Calculated properties

| Formula | Space group | Case | Method | Result | experimental value |
|---|---|---|---|---|---|
| ScInAl2N4 | Pm | neutral Sc interstitial, 32-atom cell | PBE | computed largest spacing between adjacent energy levels near the Fermi level 1.057 eV; computed energy separation between the highest filled and lowest empty states 0.000 eV | - |
| Si2SnGe | P-4m2 | - | r2SCAN | computed largest spacing between adjacent energy levels near the Fermi level 0.408 eV; computed energy separation between the highest filled and lowest empty states 0.408 eV | - |
| Ge3Si | R3m | - | r2SCAN | computed largest spacing between adjacent energy levels near the Fermi level 0.634 eV; computed energy separation between the highest filled and lowest empty states 0.634 eV | - |
| LiNbO3-type zinc tin trioxide | R3c | Sb_Sn defect, substitution level 1/8 | PBE | computed largest spacing between adjacent energy levels near the Fermi level 0.863 eV; computed energy separation between the highest filled and lowest empty states 0.000 eV | undoped ZnSnO3 (R3c): band gap 3.4 eV |
| Mg4GeSiO8 | P3m1 | neutral V_O defect (site 4 of 4), supercell of 28 atoms | PBEsol | computed largest spacing between adjacent energy levels near the Fermi level 2.793 eV; computed energy separation between the highest filled and lowest empty states 2.793 eV | - |
| TiSi2C3 | I-4m2 | - | PBE | computed largest spacing between adjacent energy levels near the Fermi level 0.853 eV; computed energy separation between the highest filled and lowest empty states 0.853 eV | - |
| β-tin(IV) nitride | - | C_N defect (site 2 of 2), substitution level 1/16 | HSEsol | computed largest spacing between adjacent energy levels near the Fermi level 1.159 eV; computed energy separation between the highest filled and lowest empty states 1.159 eV; M_tot per cell 1 Bohr magnetons; highest spin magnetic moment among all atomic sites 0.547 Bohr magnetons | undoped Sn3N4 (γ, spinel, Fd-3m): band gap 1.55 eV |
| Ge4SSe2Te | Pm | neutral V_Se defect (site 2 of 2), supercell of 32 atoms | HSE06@PBE | computed largest spacing between adjacent energy levels near the Fermi level 0.655 eV; computed energy separation between the highest filled and lowest empty states 0.655 eV | - |
| In2SeS | P-3m1 | - | PBE+D3(BJ) | computed largest spacing between adjacent energy levels near the Fermi level 0.585 eV; computed energy separation between the highest filled and lowest empty states 0.585 eV | - |
| Mg4ZnO5 | R-3m | Ga substituting for Zn, 1 in 4 | PBEsol | computed largest spacing between adjacent energy levels near the Fermi level 2.943 eV; computed energy separation between the highest filled and lowest empty states 0.000 eV | - |
| Al2SeS | P-6m2 | neutral Se_S defect, supercell of 32 atoms | PBE0@PBE | computed largest spacing between adjacent energy levels near the Fermi level 2.512 eV; computed energy separation between the highest filled and lowest empty states 2.512 eV | - |
| TiSiC2 | R3m | neutral C_i defect, supercell of 28 atoms | SCAN | computed largest spacing between adjacent energy levels near the Fermi level 0.653 eV; computed energy separation between the highest filled and lowest empty states 0.653 eV | - |